Computed values

CuAu-ordered InGaSb2 (P-4m2) by hybrid DFT (HSE06) (remark: doubtful: it includes the strain energy of another functional's geometry) → energy of mixing from InSb and GaSb in the F-43m structure 17.14 meV/atom